Calculated properties

Task: estimate the DFT (LDA) result for CuMn₄AlSe₈ [F-43m, No. 216].
Answer: density of states within about 0.4 eV of the Fermi level 0.505 states/eV per atom, spin polarisation near the Fermi level 28.87 % and largest spin moment on one atom 3.886 μB

Q: What does DFT-PBEsol give for Ni2CuPb [P3m1]?
A: The density of states within about 0.4 eV of the Fermi level is 0.658 states/eV per atom.

Q: What does DFT (r2SCAN) give for MnS₂ [Pa-3, No. 205]?
A: The density of states within about 0.4 eV of the Fermi level is 0.183 states/eV per atom, the spin polarisation near the Fermi level is -86.90 % and the largest spin moment on one atom is 1.175 μB.
Measurements on MnS2 (pyrite, Pa-3) find an ordered moment of 5 μB (for Mn).

Task: estimate the DFT-PBEsol result for HfV₂C₃ [C2/m, No. 12] (at the lattice parameters of HfTa₂C₃).
Answer: density of states within about 0.4 eV of the Fermi level 0.573 states/eV per atom

Task: estimate the DFT-PBEsol result for Nb3Ru8Al [R3m].
Answer: density of states within about 0.4 eV of the Fermi level 1.102 states/eV per atom

Task: estimate the AM05 result for Ti₄CoAl₇ [Imm2, No. 44].
Answer: density of states within about 0.4 eV of the Fermi level 0.609 states/eV per atom

Q: What does LAK give for LiMg₂Cd₃O₈ [R3m, No. 160] (at the lattice parameters of LiMg₂Mn₃O₈)?
A: The density of states within about 0.4 eV of the Fermi level is 0.666 states/eV per atom.

Q: What does DFT-PBE give for AuAg₉In₂ [Cmmm, No. 65] (-1.2% biaxial strain parallel to (001))?
A: The density of states within about 0.4 eV of the Fermi level is 0.293 states/eV per atom and the mean in-plane stress, positive in tension is -1.190 GPa.